Computed values

When D019 Co3Pt is calculated with DFT (r2SCAN), the G-modulus is 97 GPa and the E is 256 GPa.
We ran DFT (r2SCAN) on CuBe2GaS4 (space group I-4) and found that its G-modulus is 53 GPa and its E is 134 GPa.
We ran DFT (r2SCAN) on PdCu7 (space group Cmmm) and found that its G-modulus is 57 GPa and its E is 153 GPa.
We ran DFT (r2SCAN) on Gd2Ru3Al (space group R-3m) and found that its G-modulus is 42 GPa and its E is 114 GPa.
When Y2CuSi3 (space group Fmmm) is calculated with DFT (r2SCAN), the G-modulus is 78 GPa and the E is 188 GPa.
We ran r²SCAN+rVV10 on PtZn15Sn16Sb16P16 (space group P1) and found that its G-modulus is 32 GPa and its E is 83 GPa.
We ran DFT (r2SCAN) on Ba2GeS4 (space group P21/m) and found that its G-modulus is 17 GPa and its E is 42 GPa.
We ran DFT (r2SCAN) on HfW15B16 (space group C2) and found that its G-modulus is 205 GPa and its E is 514 GPa.